- pristine Ru(0001), reaction RuO4 → RuO3* + O* at a full inhibitor layer of pivalic acid (bound by tBuCOOH → C5H9O2* + ½ H2; 3.8 per nm²), supercell area of 1.57 nm²: r2SCAN+rVV10 (remark: not checked against measurements; the inhibitors move aside, over an unknown barrier) reaction energy (from the separated reactants to the adsorbed products) -5.74 eV
- pristine Mo(110), reaction MoOCl4 → MoCl4* + O* at a full inhibitor layer of acetylacetone (enol) (bound by Hacac → C5H7O2* + ½ H2; 3.3 per nm²), supercell area of 1.54 nm²: rev-vdW-DF2//r2SCAN+rVV10 (remark: not checked against measurements; other bonds change too; the inhibitors move aside, over an unknown barrier) reaction energy (from the separated reactants to the adsorbed products) -0.76 eV